DFT results

[LDA against the same mixture relaxed again] Sr₄Pd₅Zn₃ in P6̄m2, #187, compare: mixture: energy in LDA above the mixture of its competing phases = 92 meV per atom
[r2SCAN] Sc₃Mn₄Al₄ in Immm, #71: volume = 18.1 Å³ per atom